Computed values

compound	space group	theory	r2SCAN plasma energy including any spin-orbit correction [eV]
orthorhombic Pd3Pb2P	Cmc2_1, #36	the bands' velocities (r2SCAN, with PBEsol's spin-orbit correction)	3.28